At the r2SCAN level, Mn4IrAl (space group Amm2) shows an elastic shear modulus of 66 GPa and a tensile modulus of 166 GPa.

According to r2SCAN, MnPd₅ (space group P6/mmm) has an elastic shear modulus of 48 GPa and a tensile modulus of 129 GPa.

At the r²SCAN+U level, inverse spinel CuFe₂O₄ (space group Imma) shows an elastic shear modulus of 67 GPa and a tensile modulus of 179 GPa. In the lab, CuFe2O4 (phase not stated) shows a Young's modulus of 150 GPa (298 K, approximate).

According to PBEsol, Lu4FeCo3C4 (space group Pmmm) has an elastic shear modulus of 72 GPa and a tensile modulus of 186 GPa.

At the r2SCAN level, TiWN2 (space group Pc) shows an elastic shear modulus of 275 GPa and a tensile modulus of 655 GPa.

At the r2SCAN level, AlBe₅Ni₁₂Si₆ (space group P3) shows an elastic shear modulus of 109 GPa and a tensile modulus of 277 GPa.

According to r2SCAN, GeMn₂ (space group P6₃/mmc) has an elastic shear modulus of 44 GPa and a tensile modulus of 114 GPa.

At the r2SCAN level, LuO₇RbSb₂ (space group Ima2) shows an elastic shear modulus of 82 GPa and a tensile modulus of 207 GPa.

At the r2SCAN level, Be₂Cu (space group P3̄m1) shows an elastic shear modulus of 95 GPa and a tensile modulus of 234 GPa.

At the r²SCAN+U level, CuFeLi₂O₉Rh₄ (space group R3m) shows an elastic shear modulus of 54 GPa and a tensile modulus of 146 GPa.

At the PBEsol level, Li4TaV2Mo5N12 (space group P321) shows an elastic shear modulus of 185 GPa and a tensile modulus of 446 GPa.

According to r²SCAN+rVV10, Sn₂Sr (space group R3̄m) has an elastic shear modulus of 24 GPa and a tensile modulus of 60 GPa.

According to r2SCAN, Ca₃N₂ (space group I4/m) has an elastic shear modulus of 14 GPa and a tensile modulus of 35 GPa.

At the r2SCAN level, Mn₃SiY₂ (space group R3̄m) shows an elastic shear modulus of 52 GPa and a tensile modulus of 123 GPa.

At the r2SCAN level, K₃Nb₄O₂₄Sr₅V₄ (space group C2) shows an elastic shear modulus of 106 GPa and a tensile modulus of 261 GPa.

At the r2SCAN level, Sc2WMn6 (space group I41/amd) shows an elastic shear modulus of 70 GPa and a tensile modulus of 160 GPa.

According to r2SCAN, Al₂MnPd₂ (space group I4mm) has an elastic shear modulus of 53 GPa and a tensile modulus of 139 GPa.

According to r²SCAN+rVV10, HgBeSe2 (space group I-42d) has an elastic shear modulus of 29 GPa and a tensile modulus of 76 GPa.

At the r2SCAN level, Mn₅Sn (space group P6̄2m) shows an elastic shear modulus of 51 GPa and a tensile modulus of 125 GPa.

According to r2SCAN, LiMn₂Pt₂Rh (space group P4/mmm) has an elastic shear modulus of 68 GPa and a tensile modulus of 173 GPa.

According to r2SCAN, MgN₄Nb₂ (space group Fd3̄m) has an elastic shear modulus of 110 GPa and a tensile modulus of 280 GPa.

According to r²SCAN+D4, C₂₀H₂O₁₀N₂₀Se₁₈ (space group P1̄) has an elastic shear modulus of 5 GPa and a tensile modulus of 12 GPa.

According to r²SCAN+rVV10, Cd₃In₄Se₉ (space group C2) has an elastic shear modulus of 16 GPa and a tensile modulus of 41 GPa.

At the r2SCAN level, Al₂O₄V (space group P4₁22) shows an elastic shear modulus of 109 GPa and a tensile modulus of 280 GPa.

According to r²SCAN+rVV10, Ba₆OSSi₂ (space group R3̄) has an elastic shear modulus of 8 GPa and a tensile modulus of 23 GPa.

According to r2SCAN, AgCsFNO₃ (space group P6̄m2) has an elastic shear modulus of 6 GPa and a tensile modulus of 18 GPa.

According to r²SCAN+rVV10, Zn10Fe3P11S36 (space group P1) has an elastic shear modulus of 19 GPa and a tensile modulus of 47 GPa.

According to r²SCAN+rVV10, La2GeS (space group P4/mmm) has an elastic shear modulus of 41 GPa and a tensile modulus of 102 GPa.

At the PBEsol level, Hf₇Mg₃N₁₄Na₃Ta (space group R3) shows an elastic shear modulus of 141 GPa and a tensile modulus of 339 GPa.

At the r2SCAN level, Mn₄PtRh₃ (space group P4/mmm) shows an elastic shear modulus of 91 GPa and a tensile modulus of 231 GPa.

At the PBEsol level, AgAl₃Mn₄ (space group P4/mmm) shows an elastic shear modulus of 95 GPa and a tensile modulus of 241 GPa.

At the r2SCAN level, CdGeLi₂ (space group Fm3̄m) shows an elastic shear modulus of 17 GPa and a tensile modulus of 45 GPa.